DFT results

At the r2SCAN on HSE06 geometries level, the C–vacancy complex (C_O–V_O) in ferroelectric orthorhombic HfO2 (charge -1, spin 1/2, on the O site with 3 Hf at a mean 2.10 Å and the O site with 4 Hf at a mean 2.18 Å, about C1 symmetry, nucleus: Hf with 6 O at 2.09 to 2.29 Å and 1 C at 2.13 Å, 6.33 Å from the atom with the most spin) (remark: hardly checked against measurements for such a metal; this charge is never the stable one; the electron may be partly the host's own; the orbital term is left out, and may be large; the isotropic part lacks core polarization) shows an isotropic ¹⁷⁷Hf hyperfine coupling a of 46.8 MHz and an axial ¹⁷⁷Hf hyperfine coupling b (A∥ = a + 2b) of 1.55 MHz. According to r2SCAN on HSE06 geometries, a vacancy of Hf next to a vacancy of O in HfZrO4 (Pc) (polar orthorhombic phase, Hf and Zr in alternate (001) planes, charge -1, spin 1/2, on the O site with 2 Hf and 1 Zr at a mean 2.11 Å, about C1 symmetry, nucleus: Hf with 8 O at 2.05 to 2.70 Å, 2.7 Å from the atom with the most spin) (remark: this charge is never the stable one; the isotropic part lacks core polarization) has an isotropic ¹⁷⁷Hf hyperfine coupling a of -7.70 MHz and an axial ¹⁷⁷Hf hyperfine coupling b (A∥ = a + 2b) of -0.38 MHz. At the PBEsol on HSE06 geometries level, an O vacancy (V_O) in zircon-type HfO4Si (charge +1, spin 1/2, about Cs symmetry, nucleus: Hf with 7 O at 2.02 to 2.26 Å, 3.74 Å from the atom with the most spin) (remark: this charge is never the stable one; the isotropic part lacks core polarization) shows an isotropic ¹⁷⁷Hf hyperfine coupling a of 26.1 MHz and an axial ¹⁷⁷Hf hyperfine coupling b (A∥ = a + 2b) of 4.08 MHz.